Relaxed structures from a DFT study of Ni(CH2CHCH) adsorbed on Al-terminated Ni2Al3(10-11)

They can include metastable forms and reference structures, such as a clean host or a free molecule. Learned potentials proposed many of the starting structures, and made any amorphous part.

A slab (Al60C3H4Ni31), relaxed in rev-vdW-DF2 with the first 50 atoms held:
98
Lattice="11.7163 0 0 -5.5533 10.3166 0 0 0 25" pbc="T T F"
Al 5.361 1.13 6
Al 1.908 3.193 6
Al -1.546 5.256 6
Al 6.716 7.32 6
Al 3.262 9.383 6
Al 2.685 0.572 6.107
Al 8.154 1.882 6.054
Al -0.769 2.635 6.107
Al 4.7 3.946 6.054
Al 7.493 4.698 6.107
Al 1.246 6.009 6.054
Al 4.039 6.762 6.107
Al -2.208 8.072 6.054
Al 0.585 8.825 6.107
Al 6.055 10.136 6.054
Ni 9.837 0.777 7.418
Ni 6.383 2.841 7.418
Ni 2.929 4.904 7.418
Ni -0.524 6.967 7.418
Ni -3.978 9.031 7.418
Ni 7.162 0.221 7.528
Ni 3.708 2.284 7.528
Ni 0.254 4.348 7.528
Ni -3.2 6.411 7.528
Ni 5.063 8.474 7.528
Al 2.598 0.427 8.839
Al -0.856 2.49 8.839
Al 7.407 4.553 8.839
Al 3.953 6.617 8.839
Al 0.499 8.68 8.839
Al 5.391 1.179 8.892
Al 8.184 1.932 8.946
Al 1.937 3.243 8.892
Al 4.73 3.995 8.946
Al -1.517 5.306 8.892
Al 1.276 6.059 8.946
Al 6.746 7.369 8.892
Al -2.178 8.122 8.946
Al 3.292 9.433 8.892
Al 6.085 10.185 8.946
Ni 7.074 0.074 10.257
Ni 3.62 2.138 10.257
Ni 0.166 4.201 10.257
Ni -3.287 6.264 10.257
Ni 4.975 8.328 10.257
Ni 0.945 1.582 10.366
Ni 9.207 3.645 10.366
Ni 5.753 5.708 10.366
Ni 2.299 7.771 10.366
Ni -1.155 9.835 10.366
Al 8.117 1.795 11.63
Al 4.654 3.859 11.644
Al 1.182 5.94 11.637
Al -0.839 2.506 11.707
Al 1.956 3.308 11.734
Al 7.427 4.579 11.715
Al 3.97 6.647 11.71
Al -2.281 7.982 11.693
Al 0.496 8.698 11.704
Al 6.017 10.028 11.688
Al 2.629 0.475 11.756
Al 5.436 1.213 11.758
Al -1.488 5.346 11.764
Al 6.77 7.41 11.775
Al 3.315 9.478 11.762
Ni 0.858 1.435 13.17
Ni 9.098 3.437 13.178
Ni 2.969 5.008 13.242
Ni 5.639 5.512 13.204
Ni 2.185 7.589 13.177
Ni -3.91 9.116 13.201
Ni -1.267 9.677 13.204
Ni 9.921 0.84 13.29
Ni 6.445 2.921 13.251
Ni -0.51 7.075 13.302
Al 5.313 1.138 14.442
Al 7.98 1.553 14.39
Al 1.906 3.196 14.401
Al 4.53 3.674 14.421
Al 1.057 5.744 14.407
Al 0.675 8.95 14.421
Al -0.721 2.724 14.454
Al 7.523 4.722 14.483
Al -1.623 5.266 14.453
Al 4.053 6.786 14.481
Al 6.692 7.271 14.48
Al 3.345 9.318 14.46
Al -2.279 7.924 14.649
Al 5.997 9.995 14.574
Al 2.65 0.59 14.679
Ni -4.016 8.942 15.789
H -1.247 8.854 16.546
C 2.156 0.378 16.635
C -2.246 8.504 16.872
H 1.537 1.156 17.102
C -3.07 9.584 17.429
H -2.163 7.602 17.488
H -3.487 9.461 18.436

A slab (Al60C3H4Ni31), relaxed in rev-vdW-DF2 with the first 50 atoms held:
98
Lattice="11.7163 0 0 -5.5533 10.3166 0 0 0 25" pbc="T T F"
Al 5.361 1.13 6
Al 1.908 3.193 6
Al -1.546 5.256 6
Al 6.716 7.32 6
Al 3.262 9.383 6
Al 2.685 0.572 6.107
Al 8.154 1.882 6.054
Al -0.769 2.635 6.107
Al 4.7 3.946 6.054
Al 7.493 4.698 6.107
Al 1.246 6.009 6.054
Al 4.039 6.762 6.107
Al -2.208 8.072 6.054
Al 0.585 8.825 6.107
Al 6.055 10.136 6.054
Ni 9.837 0.777 7.418
Ni 6.383 2.841 7.418
Ni 2.929 4.904 7.418
Ni -0.524 6.967 7.418
Ni -3.978 9.031 7.418
Ni 7.162 0.221 7.528
Ni 3.708 2.284 7.528
Ni 0.254 4.348 7.528
Ni -3.2 6.411 7.528
Ni 5.063 8.474 7.528
Al 2.598 0.427 8.839
Al -0.856 2.49 8.839
Al 7.407 4.553 8.839
Al 3.953 6.617 8.839
Al 0.499 8.68 8.839
Al 5.391 1.179 8.892
Al 8.184 1.932 8.946
Al 1.937 3.243 8.892
Al 4.73 3.995 8.946
Al -1.517 5.306 8.892
Al 1.276 6.059 8.946
Al 6.746 7.369 8.892
Al -2.178 8.122 8.946
Al 3.292 9.433 8.892
Al 6.085 10.185 8.946
Ni 7.074 0.074 10.257
Ni 3.62 2.138 10.257
Ni 0.166 4.201 10.257
Ni -3.287 6.264 10.257
Ni 4.975 8.328 10.257
Ni 0.945 1.582 10.366
Ni 9.207 3.645 10.366
Ni 5.753 5.708 10.366
Ni 2.299 7.771 10.366
Ni -1.155 9.835 10.366
Al 8.124 1.789 11.644
Al 4.644 3.86 11.637
Al 1.191 5.92 11.634
Al -2.271 7.999 11.635
Al 2.61 0.443 11.695
Al -0.85 2.507 11.718
Al 7.412 4.559 11.691
Al 0.502 8.693 11.691
Al 5.991 10.025 11.71
Al 5.423 1.22 11.768
Al 1.957 3.282 11.765
Al -1.498 5.351 11.764
Al 3.983 6.666 11.751
Al 6.776 7.397 11.8
Al 3.306 9.47 11.8
Ni 2.178 7.581 13.148
Ni 0.849 1.421 13.176
Ni 9.085 3.488 13.189
Ni 5.634 5.512 13.162
Ni -3.936 9.151 13.24
Ni -1.237 9.654 13.178
Ni 9.932 0.833 13.301
Ni 6.455 2.915 13.27
Ni 2.967 4.979 13.271
Ni -0.506 7.064 13.26
Al 2.751 0.635 14.44
Al 8.036 1.589 14.402
Al 4.55 3.67 14.411
Al 7.516 4.835 14.429
Al 1.075 5.775 14.413
Al -2.432 7.815 14.397
Al 0.664 8.888 14.429
Al 5.385 1.098 14.469
Al -0.759 2.698 14.477
Al 1.879 3.184 14.465
Al -1.565 5.253 14.463
Al 6.588 7.396 14.514
Al 3.347 9.291 14.543
Al 4.003 6.714 14.574
Al 6.1 10.137 14.766
Ni 4.944 8.351 15.957
C 6.313 9.7 16.714
H 9.145 0.22 16.791
H -4.388 9.452 17.055
C 3.9 9.6 17.268
C 5.281 9.456 17.64
H 3.139 9.194 17.939
H 5.511 8.953 18.589

A slab (Al60C3H4Ni31), relaxed in rev-vdW-DF2 with the first 50 atoms held:
98
Lattice="11.7163 0 0 -5.5533 10.3166 0 0 0 25" pbc="T T F"
Al 5.361 1.13 6
Al 1.908 3.193 6
Al -1.546 5.256 6
Al 6.716 7.32 6
Al 3.262 9.383 6
Al 2.685 0.572 6.107
Al 8.154 1.882 6.054
Al -0.769 2.635 6.107
Al 4.7 3.946 6.054
Al 7.493 4.698 6.107
Al 1.246 6.009 6.054
Al 4.039 6.762 6.107
Al -2.208 8.072 6.054
Al 0.585 8.825 6.107
Al 6.055 10.136 6.054
Ni 9.837 0.777 7.418
Ni 6.383 2.841 7.418
Ni 2.929 4.904 7.418
Ni -0.524 6.967 7.418
Ni -3.978 9.031 7.418
Ni 7.162 0.221 7.528
Ni 3.708 2.284 7.528
Ni 0.254 4.348 7.528
Ni -3.2 6.411 7.528
Ni 5.063 8.474 7.528
Al 2.598 0.427 8.839
Al -0.856 2.49 8.839
Al 7.407 4.553 8.839
Al 3.953 6.617 8.839
Al 0.499 8.68 8.839
Al 5.391 1.179 8.892
Al 8.184 1.932 8.946
Al 1.937 3.243 8.892
Al 4.73 3.995 8.946
Al -1.517 5.306 8.892
Al 1.276 6.059 8.946
Al 6.746 7.369 8.892
Al -2.178 8.122 8.946
Al 3.292 9.433 8.892
Al 6.085 10.185 8.946
Ni 7.074 0.074 10.257
Ni 3.62 2.138 10.257
Ni 0.166 4.201 10.257
Ni -3.287 6.264 10.257
Ni 4.975 8.328 10.257
Ni 0.945 1.582 10.366
Ni 9.207 3.645 10.366
Ni 5.753 5.708 10.366
Ni 2.299 7.771 10.366
Ni -1.155 9.835 10.366
Al 4.673 3.863 11.626
Al 1.204 5.926 11.634
Al -2.259 7.985 11.648
Al 5.997 10.064 11.635
Al 2.602 0.442 11.695
Al 8.091 1.788 11.679
Al -0.846 2.514 11.706
Al -1.473 5.351 11.748
Al 3.971 6.628 11.712
Al 6.76 7.429 11.748
Al 5.405 1.224 11.767
Al 1.968 3.28 11.77
Al 7.435 4.619 11.768
Al 0.539 8.743 11.769
Al 3.325 9.467 11.769
Ni 9.887 0.87 13.23
Ni 0.837 1.393 13.205
Ni 6.462 2.908 13.213
Ni 9.085 3.498 13.198
Ni 5.643 5.505 13.242
Ni 2.183 7.575 13.178
Ni -1.268 9.647 13.167
Ni 2.982 4.977 13.265
Ni -0.476 7.063 13.265
Ni -3.945 9.129 13.255
Al 2.774 0.657 14.428
Al -0.742 2.716 14.447
Al 4.531 3.582 14.355
Al -1.632 5.285 14.424
Al 1.068 5.728 14.407
Al 4.08 6.868 14.445
Al 6.751 7.273 14.423
Al -2.359 7.858 14.449
Al 5.833 9.832 14.399
Al 5.467 1.055 14.462
Al 1.885 3.175 14.474
Al 3.146 9.418 14.465
Al 8.157 1.803 14.608
Al 0.557 8.789 14.637
Al 7.409 4.614 14.727
Ni 7.142 0.235 15.932
C 8.248 1.694 16.721
H 6.128 3.603 16.673
C 7.151 4.016 16.708
H 9.142 1.198 17.139
C 8.141 3.012 17.113
H 7.17 4.903 17.355
H 8.943 3.405 17.758

A slab (Al60C3H4Ni31), relaxed in rev-vdW-DF2 with the first 50 atoms held:
98
Lattice="11.7163 0 0 -5.5533 10.3166 0 0 0 25" pbc="T T F"
Al 5.361 1.13 6
Al 1.908 3.193 6
Al -1.546 5.256 6
Al 6.716 7.32 6
Al 3.262 9.383 6
Al 2.685 0.572 6.107
Al 8.154 1.882 6.054
Al -0.769 2.635 6.107
Al 4.7 3.946 6.054
Al 7.493 4.698 6.107
Al 1.246 6.009 6.054
Al 4.039 6.762 6.107
Al -2.208 8.072 6.054
Al 0.585 8.825 6.107
Al 6.055 10.136 6.054
Ni 9.837 0.777 7.418
Ni 6.383 2.841 7.418
Ni 2.929 4.904 7.418
Ni -0.524 6.967 7.418
Ni -3.978 9.031 7.418
Ni 7.162 0.221 7.528
Ni 3.708 2.284 7.528
Ni 0.254 4.348 7.528
Ni -3.2 6.411 7.528
Ni 5.063 8.474 7.528
Al 2.598 0.427 8.839
Al -0.856 2.49 8.839
Al 7.407 4.553 8.839
Al 3.953 6.617 8.839
Al 0.499 8.68 8.839
Al 5.391 1.179 8.892
Al 8.184 1.932 8.946
Al 1.937 3.243 8.892
Al 4.73 3.995 8.946
Al -1.517 5.306 8.892
Al 1.276 6.059 8.946
Al 6.746 7.369 8.892
Al -2.178 8.122 8.946
Al 3.292 9.433 8.892
Al 6.085 10.185 8.946
Ni 7.074 0.074 10.257
Ni 3.62 2.138 10.257
Ni 0.166 4.201 10.257
Ni -3.287 6.264 10.257
Ni 4.975 8.328 10.257
Ni 0.945 1.582 10.366
Ni 9.207 3.645 10.366
Ni 5.753 5.708 10.366
Ni 2.299 7.771 10.366
Ni -1.155 9.835 10.366
Al 4.66 3.863 11.639
Al 1.188 5.905 11.62
Al -2.265 7.986 11.628
Al 2.614 0.45 11.685
Al 8.097 1.788 11.658
Al -0.848 2.498 11.709
Al 7.415 4.586 11.713
Al 3.979 6.644 11.726
Al 0.507 8.704 11.694
Al 6.011 10.031 11.671
Al 5.408 1.211 11.829
Al 1.961 3.271 11.762
Al -1.5 5.34 11.753
Al 6.762 7.404 11.818
Al 3.321 9.475 11.763
Ni 2.171 7.562 13.107
Ni -1.235 9.659 13.143
Ni 0.857 1.401 13.199
Ni 6.449 2.934 13.227
Ni 9.091 3.474 13.166
Ni 5.618 5.565 13.244
Ni -0.511 7.03 13.232
Ni -3.898 9.143 13.197
Ni 9.908 0.823 13.265
Ni 2.967 4.936 13.253
Al 2.787 0.624 14.438
Al 4.557 3.612 14.402
Al 1.062 5.731 14.386
Al -2.363 7.875 14.413
Al 8.064 1.695 14.484
Al -0.758 2.689 14.465
Al 1.883 3.163 14.47
Al 7.482 4.728 14.491
Al -1.609 5.256 14.452
Al 3.923 6.692 14.517
Al 0.581 8.772 14.46
Al 3.273 9.291 14.487
Al 6.001 9.989 14.537
Al 5.478 1.042 14.623
Al 6.745 7.33 14.571
C 5.672 8.497 15.835
Ni 1.747 10.231 15.85
C 4.263 7.97 16.13
C 3.203 8.986 16.654
H 6.256 8.73 16.752
H 4.317 7.131 16.859
H 2.435 8.431 17.223
H 3.696 9.718 17.325

A slab (Al60C3H4Ni31), relaxed in rev-vdW-DF2 with the first 50 atoms held:
98
Lattice="11.7163 0 0 -5.5533 10.3166 0 0 0 25" pbc="T T F"
Al 5.361 1.13 6
Al 1.908 3.193 6
Al -1.546 5.256 6
Al 6.716 7.32 6
Al 3.262 9.383 6
Al 2.685 0.572 6.107
Al 8.154 1.882 6.054
Al -0.769 2.635 6.107
Al 4.7 3.946 6.054
Al 7.493 4.698 6.107
Al 1.246 6.009 6.054
Al 4.039 6.762 6.107
Al -2.208 8.072 6.054
Al 0.585 8.825 6.107
Al 6.055 10.136 6.054
Ni 9.837 0.777 7.418
Ni 6.383 2.841 7.418
Ni 2.929 4.904 7.418
Ni -0.524 6.967 7.418
Ni -3.978 9.031 7.418
Ni 7.162 0.221 7.528
Ni 3.708 2.284 7.528
Ni 0.254 4.348 7.528
Ni -3.2 6.411 7.528
Ni 5.063 8.474 7.528
Al 2.598 0.427 8.839
Al -0.856 2.49 8.839
Al 7.407 4.553 8.839
Al 3.953 6.617 8.839
Al 0.499 8.68 8.839
Al 5.391 1.179 8.892
Al 8.184 1.932 8.946
Al 1.937 3.243 8.892
Al 4.73 3.995 8.946
Al -1.517 5.306 8.892
Al 1.276 6.059 8.946
Al 6.746 7.369 8.892
Al -2.178 8.122 8.946
Al 3.292 9.433 8.892
Al 6.085 10.185 8.946
Ni 7.074 0.074 10.257
Ni 3.62 2.138 10.257
Ni 0.166 4.201 10.257
Ni -3.287 6.264 10.257
Ni 4.975 8.328 10.257
Ni 0.945 1.582 10.366
Ni 9.207 3.645 10.366
Ni 5.753 5.708 10.366
Ni 2.299 7.771 10.366
Ni -1.155 9.835 10.366
Al 8.088 1.802 11.636
Al 1.2 5.92 11.624
Al -2.259 7.994 11.638
Al 6.007 10.041 11.626
Al 2.622 0.471 11.75
Al -0.846 2.504 11.691
Al 4.647 3.843 11.679
Al 7.415 4.568 11.71
Al 3.969 6.638 11.694
Al 0.506 8.699 11.706
Al 5.41 1.204 11.841
Al 1.947 3.281 11.793
Al -1.493 5.345 11.757
Al 6.768 7.402 11.77
Al 3.314 9.472 11.762
Ni 9.872 0.858 13.234
Ni 0.812 1.375 13.158
Ni 9.129 3.468 13.158
Ni 2.991 5.015 13.207
Ni 5.644 5.525 13.214
Ni -0.463 7.015 13.238
Ni 2.181 7.593 13.166
Ni -1.274 9.664 13.218
Ni 6.433 2.926 13.266
Ni -3.936 9.095 13.266
Al 8.025 1.68 14.409
Al -0.707 2.667 14.449
Al 1.121 5.72 14.4
Al 4.064 6.853 14.443
Al -2.349 7.771 14.393
Al 5.851 9.841 14.389
Al 1.941 3.148 14.506
Al 4.569 3.762 14.531
Al 7.543 4.726 14.466
Al -1.527 5.208 14.456
Al 6.716 7.284 14.475
Al 0.579 8.837 14.458
Al 3.173 9.404 14.46
Al 2.607 0.524 14.592
Al 5.407 1.104 14.687
Ni 3.566 2.145 15.895
H -2.267 9.664 16.47
C 5.277 1.379 16.703
C 3.025 0.35 16.863
H 6.09 1.925 17.201
H 2.116 0.289 17.474
C 4.173 1.03 17.482
H 4.087 1.349 18.529
